Computed values

With r2SCAN, we obtain for Cl at the Σ7 (321) symmetric tilt boundary with a [1̄11] tilt axis in bcc molybdenum (interstitial segregant, 2.69 atoms/nm² of boundary) a shortest Cl-Mo distance of 2.36 Å, a Bader charge of the Cl solute of -0.93 e and an expansion normal to the boundary, relative to the clean one of 0.37 Å.